HSE06 ΔSCF on r²SCAN+rVV10 geometries run on Si3N4 (amorphous, 4.3 NH2 + 4.3 NH per nm²), N atom (bonded to 2 C, and to Si of the surface) of intact adsorbed pyridine, at a coverage of 0.86/nm² (remark: its lab check passed, but had no case like this; one small patch, and a learned potential made the glass; the surface is metastable, as it has a lower form; less sure, as electrons probably drifted into a level that the hole pulls down) finished: EB(N 1s) (adsorbate-free surface E_vac = 0, calibrated to one experimental line) = 404.23 eV, nitrogen 1s core-electron binding energy shift (ΔCEBE) from the same level in the substrate = 3.16 eV
PBEsol ΔSCF on r²SCAN+rVV10 geometries run on OH-terminated α-cristobalite SiO2(101) bearing 4.9 single Si–OH groups per square nanometer, N atom (in C12H34N4Zr; bonded to 2 C and Zr; one of 2 alike) of reacted Zr(NEtMe)4 (turned into C12H34N4Zr (with H2 from the slab, on O)), at a coverage of 0.61/nm² (remark: its lab check passed, but had no case like this; other products may be lower) finished: EB(N 1s) (adsorbate-free surface E_vac = 0, calibrated to one experimental line) = 403.80 eV